Calculations on the reaction Ir(MeCp)(chd)* → Ir(MeCp)* + chd* on Ir(211) (chd: 1,3-cyclohexadiene) with rev-vdW-DF2 (remark: DFT didn't follow the whole path; an earlier saddle may be higher) yield a Ir-C distance in the transition state (breaking bond) of 2.98 Å, a magnitude of the transition state's imaginary frequency (rigid slab) of 75 cm-1, a net Bader charge on the adsorbate in the transition state of -0.26 e and a zero-point correction to the forward barrier of -0.02 eV. Calculations on the reaction IrCp(CO)2* → Ir(CO)2* + (Cp)* on Si-terminated IrSi(011) (axes b < a < c) with rev-vdW-DF2 yield a Ir-C distance in the transition state (breaking bond) of 2.60 Å, a magnitude of the transition state's imaginary frequency (rigid slab) of 147 cm-1, a net Bader charge on the adsorbate in the transition state of -1.15 e and a zero-point correction to the forward barrier of -0.05 eV. Calculations on the IrCl(CO)2* fragmentation step giving IrCl(CO)* + CO* on an IrAl(110) slab with an Al/Ir mixed termination with rev-vdW-DF2 (remark: the barrier may be too low, as DFT didn't follow the whole path) yield a Ir-C distance in the transition state (breaking bond) of 2.59 Å, a magnitude of the transition state's imaginary frequency (rigid slab) of 85 cm-1, a net Bader charge on the adsorbate in the transition state of -1.14 e and a zero-point correction to the forward barrier of -0.01 eV.